r2SCAN+D3(BJ) predicts that the (10-10) surface of Ca3CuIn3Si2 (P-62m) (12.5 Å film) (remark: doubtful: it includes the strain energy of another functional's geometry) has a surface energy per unit area of 1.1 J/m2.

r²SCAN predicts that a (100) slab of monoclinic VNb5 (C2/m) (14.5 Å thin film) has a nearest-neighbor distance averaged over all atoms of 2.718 Å, a distance between the top and bottom atomic planes of the slab of 12.70 Å and a minimum distance between any two atoms of 2.617 Å.

PET-OMat-S (machine-learned potential) predicts that a (110) slab of tetragonal Sc4AsSe4 (I4/m) (6.0 Å thin film) has a surface energy per unit area of 0.8 J/m2.

GGA-PBEsol predicts that Mn3Fe6PdNi2 (P4mm) (remark: doubtful) has an average DOS within approximately ±0.4 eV of the Fermi level of 1.141 states/eV per atom, a spin polarisation of the electronic states near the Fermi level of 3.53 % and a largest local magnetic moment (spin contribution) of 2.489 μB.

r²SCAN predicts that a (101) slab of tetragonal Bi2CoTi4 (I4/mcm) (4.4 Å thin film) has an average DOS within approximately ±0.2 eV of the Fermi level of 0.992 states/eV per atom.

SCAN gives monoclinic TiZr2HfS2O6 (C2) (remark: doubtful) a harmonic mean of the directional hole effective masses of 0.959 m_e.

r²SCAN predicts that a Rh_In center in roquesite (copper indium sulfide) (substituted fraction x = 1/8) has a lattice parameter along the a axis of 5.526 Å, a cell parameter along the c axis of 10.86 Å, a mean distance between the dopant and its 4 nearest neighbours of 2.313 Å and a volumetric strain based on volume per atom of -2.264 %.

vdW-DF-C09 predicts that monoclinic W2Ta2S3Se5 (Cm) (remark: doubtful: it includes the strain energy of another functional's geometry) has a formation energy from the elements of -0.9 eV/atom.

r2SCAN+SOC gives the (10-10) surface of Ca3ZnAl3Sn2 (P-62m) (18.8 Å film) an average DOS within approximately ±0.2 eV of the Fermi level of 0.383 states/eV per atom.

PET-OMat-S (machine-learned potential) gives Pt substituting for Au in Li2AuSn2 (Fddd) (1 in 6) a substitution energy E_sub of -0.6 eV.

GGA-PBEsol gives Ir substituting for Rh in RhCo2 (Fd-3m) (1 in 8) a lattice parameter along the a axis of 6.560 Å, a mean distance between the dopant and its 16 nearest neighbours of 2.747 Å and a volumetric strain based on volume per atom of 0.036 %.

HSE gives a B_i× center in rhombohedral Rh3Y2Si (R-3m) (calculated in a cell of 24 atoms) an average DOS within approximately ±0.4 eV of the Fermi level of 0.344 states/eV per atom.

optB88-vdW gives a (001) slab of tetragonal RuNb2 (I4/mmm) (19.1 Å thin film) an E_vac − E_F of 4.2 eV.

r²SCAN predicts that hexagonal Al3Rh2Hf3 (P-62m) has a lattice parameter along the a axis of 7.142 Å and a cell parameter along the c axis of 3.250 Å.

HSE gives a (100) slab of tetragonal Ga2PtRhCa (P4/nmm) (6.4 Å thin film) a theoretical E_g of 0.0 eV.

EAM (force field) gives a (0001) slab of hexagonal Ag3Mg (P63/mmc) (9.5 Å thin film) a surface energy per unit area of 0.8 J/m2.